Crystal, Symmetry, Case, Theory, Remark, Surface energy γ [J m⁻²]
Ti3Fe2Ga, P4/mmm, "(101) surface, 8.3 Å film", r2SCAN+rVV10, doubtful: it includes the strain energy of another functional's geometry, 2.65
Y2ZrN3 (10-10) surface, P-3m1, 8.7-Å-thick slab, GGA-PBEsol, -, 2.48
NiAsO4 (110) surface, I41md, 13.2-Å-thick slab, HSE, doubtful: it includes the strain energy of another functional's geometry, 0.54
TaPt3Ni (001) surface, C2/c, 4.4-Å-thick slab, HSE12s, doubtful: it includes the strain energy of another functional's geometry, 2.02
TiSiNbGe3 (100) surface, C2, 6.4-Å-thick slab, r2SCAN+SOC, doubtful: it includes the strain energy of another functional's geometry, 1.66
Pd8Cu (110) surface, I4/mmm, 17.3-Å-thick slab, HISS, doubtful: it includes the strain energy of another functional's geometry, 1.42
CoI2O6 (001) surface, P21, 9.3-Å-thick slab, HSE12, doubtful: it includes the strain energy of another functional's geometry, 0.47
Zr5In (010) surface, Cmmm, 20.4-Å-thick slab, HISS, doubtful: it includes the strain energy of another functional's geometry, 1.90
MgNi2Sb, Fm-3m, "(110) surface, 10.8 Å film", r²SCAN, -, 0.84
CdGeN2 (110) surface, I-42d, 8.6-Å-thick slab, vdW-DF-C09, doubtful: it includes the strain energy of another functional's geometry, 1.87
ZrPtPdIn (110) surface, F-43m, 9.3-Å-thick slab, mBEEF, doubtful: it includes the strain energy of another functional's geometry, 1.29
Sc3GeTe2 (001) surface, Fddd, 12.0-Å-thick slab, DFT-LDA, doubtful: it includes the strain energy of another functional's geometry, 1.51
AgCu (001) surface, P21/m, 17.9-Å-thick slab, PET-OMat-S (machine-learned potential), -, 1.04
Mo3Co3Al2, R32, "(10-10) surface, 6.0 Å film", HSE12s, doubtful: it includes the strain energy of another functional's geometry, 2.41
LiLa2O3H (010) surface, Immm, 3.7-Å-thick slab, HSE, -, 0.81
PtCu3 (311) surface, Pm-3m, 6.6-Å-thick slab, GGA-PBEsol, -, 2.08